Calculated properties

Within PBEsol, stannite Cu₂GeS₄Zn (+2.4% uniaxial strain along [001]) (remark: without LO-TO splitting) is found to have a maximum zone-center phonon frequency (no LO-TO splitting) of 366 cm^-1. Within PBEsol, CuHfRhSi₂ [I4̄m2] is found to have a DOS near EF (about ±0.2 eV) of 0.430 states/eV per atom, a Hill-averaged shear modulus GH of 67.58 GPa, a modulus of elasticity (Hill average) of 180.8 GPa, a C11 of 220.3 GPa, a C12 of 163.7 GPa and a C13 of 153.6 GPa. FePdNi4 [F-43m] was studied in PBEsol, where its lowest zone-center optical phonon frequency (negative if imaginary) equals 47.02 cm^-1. Within r2SCAN, WGeSi [I4mm] is found to have a volume of 14.2 Å³/atom. Co₂N [Pnnm] (+5.4% shear strain between [001] and [100]) was studied in HSE06, where its computed band gap equals 0.00 eV. Within r2SCAN, D022 Ni₃V (+1.6% uniaxial strain along [001]) is found to have an average lateral strain of -0.549 %. Ba₂CuIr [R3m] (+1.5% biaxial strain in the (0001) plane, other dimensions held) was studied in PBEsol (remark: doubtful), where its mean magnitude of the group velocity on the Fermi surface equals 2.724 10⁵ m/s. Within TM, AgAl₄Ni₂Rh [P4/mmm] is found to have a DOS near EF (about ±0.2 eV) of 0.450 states/eV per atom. Within HSE06, ScRhFeCd [F-43m] is found to have a ΔHf of -0.20 eV atom⁻¹. Within PBEsol, GeIn₂STe₂ [P3m1] is found to have a bulk modulus B0 of 50 GPa. LaSiZn [I4₁md] was studied in SevenNet-l3i5 (machine-learned potential), where its ΔHf equals -0.66 eV atom⁻¹. Cl₄F₂GeRb₂ [C2/m] was studied in AM05 (remark: without LO-TO splitting), where its maximum zone-center phonon frequency (no LO-TO splitting) equals 555 cm^-1. BiO₆PbPt [P312] (+2.4% biaxial strain in the (0001) plane, other dimensions held) was studied in HSE06 (remark: without LO-TO splitting), where its maximum zone-center phonon frequency (no LO-TO splitting) equals 559 cm^-1. FLaS [P6₃/mmc] was studied in LDA (VWN) (remark: doubtful: it includes the strain energy of another functional's geometry), where its ΔE (vs. P4/nmm phase) equals 30.63 meV per atom. As₂La₂O₂PdZn [P4̄m2] (+1.6% uniaxial strain along [100]) was studied in r2SCAN, where its volume equals 18.9 Å³/atom. Within optB88-vdW, Co₂Fe₃ [C2/m] (+1.2% biaxial strain in the (001) plane) is found to have a net magnetization of 2.24 μB per atom. Within HSE06, F₄LaLu₃O₄ [Imm2] is found to have a computed minimum direct band gap of 4.165 eV. Within HSE06+BSE, GeHfO₈Si₂ [Cmm2] (at 3 GPa) is found to have a n at 589 nm including e–h interaction of 2.000. Ca₂GePd [Amm2] was studied in PET-MAD-S 1.6 (machine-learned potential), where its ΔHf equals -0.73 eV atom⁻¹. Within r2SCAN, InTi₈ [I4/mmm] is found to have a lattice parameter a of 8.941 Å, a c-axis lattice parameter of 3.988 Å, a density of 5.186 g/cm^3 and an average distance from each atom to its closest neighbor of 2.842 Å. HgMg₄O₆Zn [C2/m] was studied in r²SCAN+D3(BJ)-ATM (remark: doubtful: the cell and its end members may not have kept one structure), where its excess enthalpy over a mechanical mixture of C2/m Mg₅HgO₆ and C2/m Zn₅HgO₆ equals -3.183 meV per atom. Within PBEsol, CaCdF₂H₂O₂ [Pm] is found to have a volume of 11.6 Å³/atom. AlLaPd₂ [P6₃/mmc] was studied in HSE06 (remark: doubtful: it includes the strain energy of another functional's geometry), where its ΔHf equals -1.03 eV atom⁻¹. Within evGW@r²SCAN, Bi₃Ga₃Se₅Te [Cm] is found to have a computed band gap of 0.32 eV.